Relaxed structures from a DFT study of a Si vacancy near the interface of Si2N2O on Si(001)

They can include metastable forms and reference structures, such as a clean host or a free molecule. Learned potentials proposed many of the starting structures, and made any amorphous part.

A periodic cell (H8N50O25Si160, charge +1, net moment 1 μB), relaxed in r2SCAN:
243
Lattice="11.5491 0 0 0 11.5491 0 -0.0578 0.2343 28.0609" pbc="T T T"
O 7.358 7.581 0.104
N 11.379 0.248 0.165
N 3.573 3.445 0.168
Si 6.727 11.047 0.441
Si 9.505 3.951 0.83
Si 5.878 7.619 0.837
Si 1.434 0.379 0.886
Si 5.15 3.506 0.883
Si 1.373 7.801 0.907
Si 9.776 0.097 0.98
Si 2.149 4.1 1.03
Si 10.499 7.826 0.993
Si 1.924 9.85 2.011
Si 5.675 5.641 2.086
Si 9.67 5.913 2.128
Si 9.552 2.058 2.249
O 5.058 2.419 2.167
Si 5.98 9.607 2.17
Si 1.718 2.185 2.345
Si 1.97 6.011 2.333
Si 9.805 9.689 2.256
Si 3.873 2.183 3.361
Si 7.677 5.826 3.436
Si 3.902 9.846 3.363
Si 11.539 5.811 3.602
Si 3.909 5.979 3.608
Si 7.85 9.628 3.585
Si 0.145 9.785 3.614
Si 7.745 1.95 3.662
Si 11.42 2.088 3.708
Si 3.957 0.221 4.744
Si 7.698 3.943 4.88
Si 3.862 3.998 4.876
Si 7.721 7.706 4.913
Si 0.045 7.8 4.91
Si 3.938 7.945 4.861
Si 7.758 11.57 4.944
Si 0.037 0.13 4.984
Si 11.505 3.98 5.039
Si 5.798 0.106 6.239
Si 2.037 0.168 6.209
Si 5.778 3.977 6.243
Si 1.994 7.829 6.239
Si 9.663 0.074 6.333
Si 1.955 3.951 6.264
Si 9.572 3.963 6.329
Si 5.809 7.84 6.289
Si 9.657 7.772 6.285
Si 1.972 2.045 7.63
Si 5.798 2.048 7.6
Si 1.978 5.879 7.601
Si 5.776 5.879 7.63
Si 1.983 9.771 7.588
Si 5.795 9.765 7.646
Si 9.619 2.024 7.658
Si 9.626 5.869 7.683
Si 9.636 9.699 7.673
Si 0.026 2.03 8.979
Si 7.693 2.036 9.005
Si 3.885 2.053 8.986
Si 0.051 5.836 8.973
Si 3.859 5.845 9.004
Si 7.688 5.868 9.021
Si 0.056 9.73 8.978
Si 3.871 9.748 9.007
Si 7.702 9.757 9.031
Si 0.022 0.119 10.345
Si 0.051 7.764 10.3
Si 3.856 7.783 10.319
Si 7.678 7.801 10.345
Si 7.692 0.145 10.396
Si 3.868 0.154 10.358
Si 0.033 3.927 10.384
Si 3.85 3.932 10.41
Si 7.694 3.931 10.405
Si 9.652 7.761 11.617
Si 9.648 0.126 11.712
Si 1.943 0.182 11.717
Si 5.751 7.75 11.695
Si 1.95 7.78 11.687
Si 5.758 0.148 11.765
Si 1.925 3.918 11.809
Si 5.764 3.903 11.786
Si 9.646 3.915 11.751
Si 9.647 9.677 12.94
Si 9.604 5.885 13.042
Si 5.714 9.695 12.979
Si 1.927 9.759 12.951
Si 5.772 5.838 13.107
Si 1.946 5.892 13.108
Si 5.744 2.027 13.25
Si 9.682 2 13.168
Si 1.912 2.013 13.256
Si 7.685 9.55 14.196
Si 3.792 9.708 14.338
Si 0.018 9.837 14.278
Si 11.515 6.005 14.384
Si 7.756 1.949 14.522
Si 3.874 5.818 14.503
Si 7.703 5.788 14.46
Si 3.809 1.995 14.704
Si -0.013 2.05 14.687
Si 7.668 11.372 15.585
Si 3.787 7.813 15.725
Si 7.604 7.757 15.728
Si -0.014 8.007 15.667
Si 0.012 4.2 15.843
Si 7.832 3.897 15.902
Si 3.803 11.449 15.911
Si 11.446 11.502 15.941
Si 3.818 4.016 16.075
Si 9.557 8.225 16.908
Si 5.853 10.689 16.886
Si 1.858 7.872 17.083
Si 5.657 8.172 17.075
Si 5.897 3.679 17.222
Si 9.366 11.117 17.162
Si 9.747 4.421 17.318
Si 1.81 4.646 17.32
Si 1.828 11.103 17.261
O 9.276 1.011 17.987
N 1.695 6.305 18.024
N 1.901 9.447 17.994
N 9.1 9.591 18.059
N 6.069 2.193 18.258
H 10.092 3.351 18.28
O 1.516 3.502 18.484
Si 9.763 6.581 18.459
O 5.327 7.275 18.458
N 1.931 0.65 18.613
N 6.299 4.696 18.63
Si 6.146 0.489 18.713
N 8.255 7.149 19.104
Si 1.731 2.201 19.415
Si 5.495 5.974 19.443
Si 8.836 1.456 19.469
Si 6.626 3.261 19.5
Si 8.298 8.846 19.485
N 11.021 7.054 19.629
N 4.858 11.193 19.601
Si 3.32 0.334 19.71
Si 1.114 6.558 19.671
Si 1.665 9.45 19.701
N 7.487 0.47 19.863
N 8.231 3.014 19.947
H 7.919 6.669 19.934
N 3.37 2.037 19.98
N 4.092 5.127 19.995
O 6.816 9.366 19.972
O 0.096 9.65 20.086
N 2.12 7.9 20.341
O 10.109 1.161 20.43
N 2.545 10.621 20.625
Si 4.104 3.409 20.663
Si 10.84 8.385 20.731
O 5.7 3.118 20.848
N 1.323 5.317 20.778
Si 5.497 9.987 20.759
N 0.794 2.493 20.922
O 6.237 6.438 20.882
N 9.226 8.794 20.948
Si 2.983 5.465 21.238
N 4.738 8.569 21.497
Si 7.471 0.33 21.574
Si 10.833 2.071 21.561
Si 8.421 3.274 21.656
O 10.033 3.498 21.768
Si 1.309 3.909 21.775
Si 3.073 8.113 21.818
N 3.031 3.871 21.873
N 6.01 11.12 21.992
H 7.686 4.451 22.095
Si 5.903 7.393 22.187
O 11.484 8.101 22.2
Si 2.407 10.755 22.295
N 8.677 10.968 22.339
N 8.018 1.774 22.462
N 3.053 6.563 22.52
Si 8.668 9.28 22.488
N 7.226 8.341 22.826
O 1.054 11.423 22.818
O 3.598 11.643 22.859
N 2.517 9.222 22.981
Si 5.141 0.293 23.243
N 10.733 1.427 23.185
H 6.003 2.539 23.275
Si 9.126 0.73 23.366
N 5.147 2.011 23.37
N 0.747 4.271 23.433
N 5.347 6.339 23.586
Si 11.03 8.013 23.753
H 6.957 8.524 23.793
Si 0.785 1.084 23.856
N 2.168 2.122 23.925
N 10.375 6.456 23.948
N 9.729 9.143 23.918
Si 3.723 5.955 24.006
O 7.742 5.668 24.13
Si 3.837 2.599 24.255
N 3.443 4.296 24.438
Si 11.238 5.085 24.437
Si 1.838 3.662 24.642
Si 2.113 9.325 24.629
N 0.819 8.155 24.839
N 5.488 11.359 24.847
Si 6.351 5.931 24.889
Si 9.111 5.863 24.903
N 8.55 11.617 24.89
H 1.635 10.636 24.951
N 9.836 4.317 25.106
H 5.316 10.407 25.145
Si 9.242 10.084 25.268
O 0.542 0.757 25.428
N 3.167 6.765 25.433
O 3.397 9.3 25.71
O 6.422 7.313 25.763
N 4.114 2.059 25.927
O 6.123 4.69 25.943
N 0.603 5.535 25.877
Si 1.47 6.964 25.89
Si 5.432 1.004 26.061
O 8.114 9.279 26.137
N 6.858 2.004 26.204
Si 8.265 1.024 26.319
N 1.568 3.224 26.308
O 8.873 6.718 26.27
O 10.438 10.533 26.281
N 9.778 1.776 26.412
Si 10.99 0.521 26.548
Si 9.676 3.463 26.556
Si 7.713 7.798 26.61
Si 3.51 7.961 26.639
Si 6.678 3.556 27.05
Si 2.927 2.465 27.078
Si 0.752 4.419 27.238
N 1.956 7.691 27.388
N 8.291 3.906 27.544
O 5.476 11.689 27.502
H 10.032 8.203 27.643
O 4.679 8.065 27.734
O 2.451 1.051 27.775
N 10.749 4.024 27.757
N 8.209 11.737 27.936

A periodic cell (H8N50O25Si160), relaxed in r2SCAN:
243
Lattice="11.5491 0 0 0 11.5491 0 -0.0578 0.2343 28.0609" pbc="T T T"
N 11.395 0.244 0.147
O 7.351 7.48 0.103
O 6.042 3.092 0.226
N 3.479 3.471 0.3
Si 6.63 0.082 0.603
Si 9.542 3.951 0.764
Si 5.862 7.639 0.82
Si 9.761 0.126 0.929
Si 1.422 0.389 0.907
Si 1.341 7.818 0.891
Si 10.467 7.842 0.977
Si 2.031 4.129 1.091
Si 4.883 3.527 1.289
O 6.664 1.104 1.959
Si 5.929 9.704 1.966
Si 1.899 9.857 2.017
Si 9.618 5.913 2.082
Si 9.608 2.073 2.21
Si 5.563 5.715 2.16
Si 9.748 9.712 2.215
Si 1.656 2.199 2.381
Si 1.899 6.055 2.361
Si 7.601 1.693 3.247
Si 3.848 2.295 3.303
Si 3.919 9.869 3.304
Si 7.61 5.784 3.405
Si 7.743 9.588 3.478
Si 11.457 5.83 3.597
Si 0.084 9.789 3.581
Si 11.377 2.094 3.739
Si 3.815 6.052 3.669
Si 3.918 0.272 4.667
Si 7.524 3.766 4.655
Si 7.699 11.528 4.844
Si 3.741 4.035 4.887
Si 7.656 7.689 4.85
Si 11.521 7.819 4.899
Si 3.865 8.024 4.872
Si 11.537 0.118 4.974
Si 11.417 3.997 5.037
Si 5.754 0.119 6.17
Si 2.004 0.184 6.168
Si 9.408 3.89 6.201
Si 5.708 3.961 6.173
Si 9.572 7.77 6.248
Si 1.923 7.86 6.235
Si 9.584 0.065 6.274
Si 1.857 3.981 6.279
Si 5.759 7.844 6.256
Si 5.747 2.047 7.556
Si 9.552 2.01 7.609
Si 1.914 2.05 7.607
Si 9.518 5.819 7.589
Si 1.906 5.907 7.598
Si 5.727 5.867 7.577
Si 9.564 9.7 7.635
Si 1.927 9.799 7.572
Si 5.748 9.779 7.6
Si 11.51 2.027 8.944
Si 11.501 5.825 8.92
Si -0.011 9.745 8.947
Si 7.638 2.035 8.973
Si 3.838 2.053 8.954
Si 3.813 5.845 8.97
Si 7.627 5.864 8.986
Si 3.828 9.755 8.976
Si 7.644 9.765 9.005
Si 11.517 0.124 10.325
Si 3.828 0.157 10.335
Si -0.019 7.761 10.256
Si 3.82 7.785 10.288
Si 7.632 7.801 10.314
Si 7.647 0.15 10.377
Si -0.02 3.928 10.353
Si 3.81 3.933 10.383
Si 7.651 3.93 10.378
Si 1.901 7.774 11.644
Si 9.603 7.77 11.6
Si 5.717 0.15 11.748
Si 9.604 0.131 11.701
Si 1.901 0.182 11.693
Si 9.604 3.917 11.734
Si 5.712 7.752 11.675
Si 1.882 3.919 11.78
Si 5.726 3.903 11.766
Si 9.614 9.683 12.934
Si 1.893 9.754 12.928
Si 9.575 5.889 13.028
Si 5.686 9.696 12.966
Si 5.744 5.839 13.089
Si 1.917 5.893 13.085
Si 1.883 2.014 13.238
Si 5.716 2.029 13.236
Si 9.651 2.003 13.159
Si 7.655 9.56 14.195
Si 3.765 9.704 14.324
Si -0.006 9.838 14.272
Si 7.675 5.793 14.448
Si 11.492 6.01 14.373
Si 7.729 1.951 14.516
Si 3.85 5.816 14.49
Si 3.785 1.996 14.693
Si 11.514 2.051 14.678
Si 7.649 11.378 15.593
Si 3.776 7.812 15.717
Si 7.59 7.761 15.722
Si -0.025 8.011 15.668
Si 0.007 4.203 15.835
Si 7.82 3.903 15.893
Si 3.792 11.446 15.904
Si 11.44 11.501 15.946
Si 3.82 4.012 16.074
Si 9.544 8.225 16.908
Si 5.841 10.697 16.908
Si 1.857 7.871 17.087
Si 5.648 8.174 17.074
Si 5.909 3.671 17.239
Si 9.357 11.117 17.167
Si 9.742 4.426 17.309
Si 1.813 4.64 17.316
Si 1.833 11.098 17.272
O 9.265 0.998 18.01
N 1.702 6.3 18.022
N 1.919 9.444 18.006
N 9.09 9.591 18.061
N 6.096 2.19 18.278
H 10.076 3.347 18.262
O 1.525 3.486 18.473
Si 9.77 6.585 18.462
O 5.335 7.266 18.453
N 1.955 0.635 18.631
N 6.327 4.692 18.64
Si 6.166 0.488 18.753
N 8.264 7.151 19.115
Si 1.756 2.195 19.418
Si 5.514 5.971 19.445
Si 8.854 1.442 19.503
Si 6.659 3.26 19.519
Si 8.305 8.848 19.502
N 11.04 7.058 19.622
Si 3.349 0.331 19.733
Si 1.132 6.554 19.674
Si 1.701 9.452 19.722
N 4.896 11.207 19.664
N 7.498 0.471 19.909
H 7.933 6.67 19.948
N 3.398 2.037 19.975
N 8.262 3.007 19.97
N 4.115 5.116 19.988
O 6.831 9.371 20.013
O 0.128 9.655 20.092
N 2.146 7.892 20.342
O 10.144 1.152 20.438
Si 4.136 3.401 20.673
Si 10.863 8.39 20.728
N 2.593 10.618 20.656
N 1.345 5.308 20.774
Si 5.526 10 20.832
N 0.828 2.483 20.922
O 5.73 3.117 20.864
O 6.248 6.443 20.882
N 9.251 8.796 20.947
Si 3.008 5.454 21.233
N 4.754 8.572 21.528
Si 7.49 0.333 21.628
Si 10.874 2.052 21.577
Si 8.462 3.265 21.682
O 10.076 3.484 21.779
Si 1.345 3.897 21.773
Si 3.089 8.094 21.83
N 3.061 3.864 21.872
H 7.731 4.448 22.108
N 6.046 11.108 22.096
Si 5.923 7.394 22.196
O -0.044 8.095 22.191
Si 2.472 10.737 22.334
N 8.725 10.966 22.337
N 8.069 1.772 22.494
N 3.083 6.541 22.519
Si 8.695 9.278 22.493
N 7.254 8.336 22.824
O 1.128 11.457 22.8
N 2.496 9.186 22.979
O 3.671 11.521 23.026
N 10.793 1.412 23.2
Si 5.205 0.239 23.422
Si 9.182 0.713 23.388
N 5.197 1.961 23.441
H 6.084 2.447 23.448
N 0.811 4.244 23.432
N 5.377 6.344 23.584
Si 11.042 7.995 23.741
H 7.005 8.492 23.801
Si 0.858 1.084 23.876
N 10.407 6.431 23.908
N 9.745 9.119 23.918
N 2.259 2.102 23.967
Si 3.759 5.939 24.01
O 7.778 5.65 24.109
Si 3.926 2.567 24.369
Si 11.282 5.07 24.405
N 3.517 4.279 24.45
Si 1.912 3.647 24.645
Si 2.099 9.305 24.627
N 0.814 8.139 24.839
Si 9.151 5.838 24.881
Si 6.398 5.947 24.874
H 1.6 10.608 24.926
N 8.587 11.582 24.885
N 9.887 4.292 25.049
N 5.528 11.35 25.073
Si 9.28 10.061 25.281
O 0.629 0.75 25.446
N 3.169 6.76 25.414
H 5.31 10.403 25.358
O 6.485 7.338 25.72
O 3.376 9.297 25.71
O 6.162 4.716 25.935
N 0.618 5.528 25.854
Si 1.474 6.955 25.881
N 6.952 2.042 26.089
N 4.199 2.09 26.058
O 8.912 6.692 26.246
O 8.191 9.255 26.188
O 10.508 10.515 26.249
Si 5.532 1.016 26.331
Si 8.314 1.016 26.311
N 9.848 1.756 26.326
N 1.639 3.247 26.32
Si 11.04 0.506 26.531
Si 9.759 3.434 26.496
Si 7.759 7.775 26.625
Si 3.504 7.948 26.626
Si 6.828 3.561 26.923
Si 2.961 2.493 27.158
Si 0.785 4.432 27.219
N 8.393 3.944 27.438
N 1.955 7.673 27.384
H 10.02 8.195 27.621
N 10.805 3.986 27.722
O 4.7 8.028 27.672
O 2.481 1.065 27.832
N 8.207 0.318 27.933

A periodic cell (H8N50O25Si160, charge -1, net moment 1 μB), relaxed in r2SCAN:
243
Lattice="11.5491 0 0 0 11.5491 0 -0.0578 0.2343 28.0609" pbc="T T T"
O 7.346 7.479 0.12
N 11.367 0.259 0.158
O 6.019 2.949 0.232
N 3.487 3.434 0.279
Si 6.723 11.463 0.704
Si 9.511 3.899 0.793
Si 1.41 0.398 0.903
Si 5.865 7.576 0.871
Si 1.346 7.811 0.91
Si 9.745 0.135 0.964
Si 10.471 7.83 1.003
Si 2.049 4.098 1.085
Si 4.883 3.423 1.315
Si 1.91 9.86 2.02
Si 9.631 5.889 2.095
Si 5.966 9.613 2.075
Si 5.616 5.623 2.175
Si 9.761 9.71 2.24
Si 9.434 2.053 2.283
Si 1.641 2.188 2.396
Si 1.928 6.032 2.356
Si 7.346 1.918 3.325
Si 3.872 2.249 3.29
Si 3.926 9.85 3.33
Si 7.652 5.792 3.459
Si 11.485 5.819 3.601
Si 7.787 9.633 3.556
Si 0.104 9.796 3.598
Si 11.316 2.096 3.702
Si 3.854 6.022 3.657
Si 3.934 0.258 4.682
Si 7.714 0.112 4.81
Si 7.659 3.82 4.783
Si 3.811 4.009 4.878
Si 7.7 7.71 4.886
Si 0 7.815 4.904
Si 3.89 7.994 4.876
Si -0.008 0.141 4.974
Si 11.457 3.983 5.039
Si 5.787 0.13 6.172
Si 2.013 0.184 6.166
Si 5.769 3.981 6.194
Si 1.95 7.847 6.239
Si 9.582 0.092 6.267
Si 1.911 3.965 6.26
Si 9.497 3.961 6.286
Si 5.786 7.848 6.269
Si 9.614 7.785 6.278
Si 1.94 2.048 7.61
Si 9.589 2.028 7.623
Si 5.768 2.056 7.561
Si 1.939 5.891 7.595
Si 5.752 5.876 7.597
Si 9.588 9.731 7.636
Si 1.943 9.798 7.568
Si 5.768 9.791 7.601
Si 9.589 5.862 7.652
Si -0.009 2.032 8.954
Si 7.663 2.042 8.974
Si 3.861 2.059 8.959
Si 0.009 5.844 8.957
Si 3.837 5.852 8.979
Si 7.658 5.875 8.999
Si 0.011 9.752 8.951
Si 3.845 9.761 8.973
Si 7.665 9.771 9.005
Si -0.006 0.129 10.331
Si 3.845 0.161 10.336
Si 0.018 7.779 10.275
Si 3.834 7.794 10.291
Si 7.651 7.811 10.32
Si 7.666 0.156 10.376
Si 0.006 3.93 10.364
Si 3.827 3.937 10.387
Si 7.669 3.934 10.381
Si 9.624 7.772 11.599
Si 9.622 0.132 11.697
Si 1.922 0.186 11.699
Si 5.734 0.152 11.748
Si 9.621 3.918 11.734
Si 1.925 7.79 11.66
Si 5.727 7.757 11.676
Si 1.903 3.922 11.789
Si 5.743 3.906 11.767
Si 9.628 9.684 12.93
Si 1.912 9.763 12.938
Si 9.585 5.89 13.024
Si 5.698 9.699 12.967
Si 5.753 5.842 13.088
Si 1.929 5.898 13.088
Si 1.897 2.017 13.241
Si 5.727 2.03 13.235
Si 9.662 2.003 13.156
Si 7.667 9.557 14.19
Si 3.779 9.708 14.329
Si 0.004 9.838 14.268
Si 7.685 5.793 14.445
Si 11.499 6.007 14.368
Si 7.739 1.949 14.512
Si 3.858 5.818 14.49
Si -0.027 2.05 14.674
Si 3.795 1.996 14.694
Si 7.655 11.375 15.587
Si 3.781 7.812 15.717
Si 7.595 7.759 15.72
Si -0.023 8.007 15.658
Si 0.008 4.2 15.83
Si 7.821 3.901 15.888
Si 3.795 11.448 15.905
Si 11.439 11.5 15.936
Si 3.817 4.015 16.069
Si 9.55 8.222 16.902
Si 5.844 10.692 16.893
Si 1.853 7.867 17.076
Si 5.651 8.17 17.072
Si 5.901 3.674 17.225
Si 9.359 11.114 17.16
Si 9.741 4.421 17.302
Si 1.808 4.64 17.311
Si 1.825 11.1 17.259
O 9.273 1.003 17.994
N 1.695 6.299 18.017
N 1.9 9.441 17.989
N 9.095 9.587 18.057
N 6.081 2.189 18.261
H 10.076 3.348 18.263
O 1.516 3.492 18.474
Si 9.766 6.577 18.452
O 5.332 7.265 18.454
N 1.935 0.642 18.615
N 6.314 4.691 18.631
Si 6.15 0.484 18.729
N 8.258 7.142 19.1
Si 1.738 2.196 19.414
Si 5.504 5.967 19.444
Si 8.844 1.444 19.482
Si 6.643 3.256 19.504
Si 8.303 8.838 19.489
N 11.027 7.04 19.623
N 4.867 11.191 19.625
Si 3.324 0.324 19.718
Si 1.123 6.548 19.669
Si 1.669 9.44 19.699
N 7.491 0.464 19.875
H 7.926 6.662 19.933
N 3.38 2.031 19.968
N 8.244 3.003 19.957
N 4.103 5.117 19.987
O 6.824 9.363 19.979
O 0.097 9.635 20.075
N 2.129 7.891 20.335
O 10.127 1.151 20.427
N 2.543 10.611 20.622
Si 4.118 3.397 20.664
Si 10.846 8.37 20.73
O 5.713 3.112 20.845
N 1.334 5.306 20.772
Si 5.512 9.984 20.785
N 0.806 2.483 20.918
O 6.245 6.431 20.882
N 9.232 8.773 20.947
Si 2.995 5.454 21.233
N 4.751 8.559 21.499
Si 7.486 0.316 21.592
Si 10.85 2.051 21.571
Si 8.436 3.252 21.673
O 10.048 3.48 21.771
Si 1.326 3.897 21.777
Si 3.085 8.101 21.818
N 3.043 3.861 21.864
N 6.03 11.105 22.023
H 7.701 4.432 22.105
Si 5.912 7.38 22.199
O 11.5 8.09 22.191
Si 2.422 10.742 22.298
N 8.708 10.951 22.32
N 8.043 1.753 22.473
N 3.072 6.551 22.513
Si 8.682 9.265 22.493
N 7.239 8.325 22.828
O 1.075 11.415 22.821
O 3.622 11.637 22.824
N 2.534 9.21 22.981
N 10.757 1.405 23.189
Si 5.149 0.282 23.28
Si 9.149 0.696 23.382
N 5.153 2.003 23.37
H 6.039 2.49 23.405
N 0.777 4.264 23.425
N 5.362 6.328 23.591
Si 11.039 7.998 23.747
H 6.999 8.471 23.81
Si 0.813 1.073 23.873
N 2.193 2.114 23.928
N 10.384 6.442 23.926
N 9.739 9.118 23.911
Si 3.736 5.945 24.012
O 7.754 5.631 24.129
Si 3.864 2.586 24.297
N 3.465 4.288 24.425
Si 11.261 5.08 24.419
Si 1.863 3.655 24.647
Si 2.129 9.307 24.635
N 0.828 8.145 24.828
Si 9.13 5.833 24.897
Si 6.37 5.909 24.897
H 1.662 10.623 24.942
N 5.453 11.358 24.889
N 8.558 11.557 24.874
N 9.873 4.292 25.06
H 5.294 10.407 25.197
Si 9.262 10.046 25.282
O 0.593 0.736 25.44
N 3.164 6.754 25.427
O 6.454 7.296 25.75
O 3.405 9.274 25.717
O 6.131 4.664 25.944
N 0.604 5.532 25.864
Si 1.469 6.958 25.892
N 4.138 2.086 25.962
Si 5.455 1.012 26.12
N 6.914 1.986 26.07
O 8.162 9.229 26.163
O 10.489 10.503 26.247
Si 8.288 0.98 26.312
N 9.814 1.742 26.31
N 1.607 3.241 26.312
O 8.892 6.68 26.262
Si 11.011 0.5 26.542
Si 9.73 3.42 26.504
Si 7.733 7.758 26.641
Si 3.51 7.934 26.655
Si 6.794 3.493 26.937
Si 2.944 2.478 27.129
Si 0.759 4.419 27.235
N 8.357 3.903 27.442
N 1.947 7.681 27.389
O 5.513 0.265 27.576
H 10.021 8.195 27.646
N 10.776 3.965 27.73
O 4.686 7.987 27.727
O 2.44 1.059 27.794
N 8.234 0.241 27.918

A periodic cell (H8N50O25Si160, charge -1, net moment 1 μB), relaxed in r2SCAN:
243
Lattice="11.5491 0 0 0 11.5491 0 -0.0578 0.2343 28.0609" pbc="T T T"
O 7.362 7.416 0.13
N 11.364 0.256 0.166
O 6.029 2.919 0.238
Si 6.799 10.699 0.199
N 3.501 3.417 0.282
Si 9.509 3.891 0.795
Si 1.41 0.394 0.908
Si 5.884 7.566 0.887
Si 1.359 7.805 0.915
Si 9.726 0.124 0.955
Si 10.482 7.82 1.007
Si 2.064 4.086 1.089
Si 4.899 3.399 1.322
Si 1.91 9.857 2.028
Si 9.639 5.883 2.101
Si 5.958 9.622 2.123
Si 5.629 5.61 2.192
Si 9.759 9.703 2.238
Si 9.404 2.048 2.284
Si 1.647 2.181 2.404
Si 1.941 6.023 2.359
Si 3.883 2.245 3.294
Si 7.352 1.998 3.42
Si 3.906 9.851 3.366
Si 7.667 5.808 3.474
Si 11.497 5.814 3.603
Si 7.799 9.66 3.572
Si 0.102 9.796 3.6
Si 11.307 2.087 3.689
Si 3.863 6.019 3.667
Si 3.94 0.265 4.699
Si 7.726 0.14 4.835
Si 7.695 3.864 4.835
Si 3.83 4.005 4.885
Si 7.709 7.731 4.897
Si 0.005 7.812 4.906
Si 3.888 7.987 4.893
Si -0.004 0.142 4.976
Si 11.472 3.973 5.034
Si 5.795 0.134 6.186
Si 2.016 0.187 6.172
Si 5.781 3.989 6.213
Si 9.596 0.089 6.284
Si 1.925 3.958 6.261
Si 9.534 3.969 6.315
Si 1.95 7.841 6.251
Si 9.625 7.787 6.288
Si 5.792 7.853 6.278
Si 1.948 2.047 7.619
Si 9.604 2.027 7.638
Si 5.779 2.059 7.573
Si 1.944 5.884 7.601
Si 5.76 5.884 7.611
Si 9.605 9.729 7.65
Si 1.952 9.797 7.573
Si 5.777 9.794 7.612
Si 9.606 5.871 7.671
Si 0.004 2.031 8.968
Si 7.675 2.042 8.984
Si 3.871 2.059 8.966
Si 0.024 5.842 8.973
Si 3.842 5.853 8.986
Si 7.669 5.875 9.009
Si 0.026 9.75 8.962
Si 3.854 9.761 8.98
Si 7.677 9.771 9.012
Si 0.008 0.127 10.34
Si 3.857 0.161 10.342
Si 0.035 7.777 10.286
Si 3.843 7.794 10.297
Si 7.663 7.812 10.328
Si 7.679 0.155 10.383
Si 0.016 3.928 10.376
Si 3.836 3.937 10.393
Si 7.68 3.934 10.389
Si 9.638 7.769 11.604
Si 9.634 0.129 11.704
Si 1.936 0.184 11.706
Si 9.631 3.915 11.742
Si 1.94 7.787 11.67
Si 5.738 7.755 11.68
Si 5.747 0.15 11.752
Si 1.914 3.92 11.797
Si 5.753 3.904 11.772
Si 9.641 9.68 12.934
Si 1.926 9.761 12.943
Si 9.597 5.888 13.029
Si 5.71 9.697 12.97
Si 5.765 5.84 13.092
Si 1.942 5.895 13.094
Si 1.91 2.014 13.246
Si 5.739 2.028 13.239
Si 9.674 2 13.161
Si 7.681 9.552 14.192
Si 3.792 9.705 14.333
Si 0.018 9.833 14.27
Si 7.697 5.79 14.448
Si 11.512 6.002 14.371
Si 7.75 1.945 14.515
Si 3.871 5.814 14.493
Si -0.014 2.046 14.677
Si 3.808 1.992 14.697
Si 7.669 11.37 15.587
Si 3.795 7.807 15.72
Si 7.609 7.755 15.722
Si -0.009 8.002 15.658
Si 0.02 4.195 15.832
Si 7.833 3.897 15.889
Si 3.808 11.444 15.907
Si 11.453 11.495 15.936
Si 3.829 4.01 16.071
Si 9.566 8.216 16.902
Si 5.857 10.686 16.889
Si 1.866 7.861 17.075
Si 5.665 8.165 17.074
Si 5.912 3.672 17.224
Si 9.375 11.108 17.158
Si 9.754 4.414 17.303
Si 1.821 4.634 17.312
Si 1.837 11.095 17.259
O 9.293 1.001 17.987
N 1.709 6.293 18.018
N 1.911 9.435 17.987
N 9.111 9.581 18.056
N 6.093 2.184 18.257
H 10.091 3.343 18.264
O 1.526 3.489 18.476
Si 9.781 6.568 18.45
O 5.345 7.261 18.457
N 1.945 0.64 18.612
N 6.325 4.687 18.63
Si 6.162 0.48 18.721
N 8.272 7.133 19.095
Si 1.75 2.192 19.413
Si 5.517 5.962 19.446
Si 8.859 1.441 19.473
Si 6.655 3.25 19.5
Si 8.318 8.83 19.484
N 11.041 7.029 19.622
N 4.875 11.182 19.611
Si 3.334 0.319 19.714
Si 1.138 6.539 19.67
Si 1.678 9.431 19.696
N 7.508 0.458 19.862
H 7.94 6.654 19.929
N 3.393 2.026 19.967
N 8.256 2.998 19.953
N 4.116 5.113 19.991
O 6.839 9.355 19.969
O 0.106 9.624 20.072
N 2.143 7.885 20.336
O 10.14 1.148 20.422
N 2.548 10.604 20.615
Si 4.131 3.391 20.665
Si 10.859 8.358 20.728
O 5.726 3.104 20.842
N 1.349 5.3 20.776
Si 5.524 9.974 20.769
N 0.82 2.478 20.92
O 6.261 6.424 20.884
N 9.245 8.76 20.945
Si 3.01 5.449 21.239
N 4.767 8.551 21.492
Si 7.502 0.307 21.577
Si 10.862 2.046 21.569
Si 8.447 3.244 21.669
O 10.059 3.474 21.769
Si 1.34 3.89 21.781
Si 3.102 8.098 21.818
N 3.058 3.856 21.867
N 6.042 11.103 21.996
H 7.71 4.421 22.104
Si 5.927 7.372 22.201
O -0.03 8.079 22.187
Si 2.431 10.741 22.289
N 8.72 10.941 22.311
N 8.055 1.742 22.465
N 3.086 6.549 22.517
Si 8.697 9.255 22.489
N 7.254 8.318 22.83
O 1.085 11.403 22.83
O 3.627 11.663 22.774
N 2.562 9.214 22.982
Si 5.154 0.295 23.234
N 10.767 1.397 23.185
Si 9.161 0.684 23.372
N 5.16 2.015 23.357
H 6.045 2.503 23.4
N 0.789 4.26 23.426
N 5.376 6.32 23.594
Si 11.06 7.991 23.744
H 7.015 8.464 23.811
Si 0.822 1.066 23.874
N 2.199 2.11 23.928
N 10.398 6.438 23.929
N 9.763 9.116 23.901
Si 3.749 5.941 24.017
O 7.766 5.62 24.132
Si 3.869 2.583 24.291
N 3.473 4.284 24.431
Si 11.276 5.077 24.422
Si 2.153 9.304 24.638
Si 1.871 3.651 24.654
N 0.851 8.139 24.824
N 5.462 11.354 24.829
Si 9.142 5.824 24.897
Si 6.381 5.896 24.903
N 8.578 11.547 24.868
H 1.687 10.62 24.951
N 9.889 4.286 25.06
H 5.301 10.402 25.133
Si 9.289 10.036 25.276
O 0.603 0.735 25.443
N 3.183 6.748 25.435
O 3.43 9.267 25.719
O 6.468 7.284 25.755
O 6.138 4.649 25.948
N 0.621 5.526 25.867
Si 1.488 6.954 25.896
N 4.145 2.067 25.957
Si 5.463 0.991 26.071
N 6.917 1.973 26.058
O 8.198 9.196 26.151
O 10.515 10.494 26.24
Si 8.306 0.989 26.29
N 9.828 1.742 26.309
N 1.616 3.233 26.317
O 8.906 6.658 26.269
Si 11.022 0.494 26.546
Si 9.741 3.421 26.506
Si 7.747 7.735 26.65
Si 3.53 7.93 26.663
Si 6.796 3.471 26.943
Si 2.954 2.464 27.131
Si 0.769 4.412 27.242
N 8.361 3.89 27.44
N 1.962 7.681 27.392
O 5.515 11.7 27.475
N 10.781 3.967 27.736
O 4.702 7.984 27.742
H 10.03 8.188 27.651
O 2.443 1.047 27.797
N 8.257 11.752 27.87
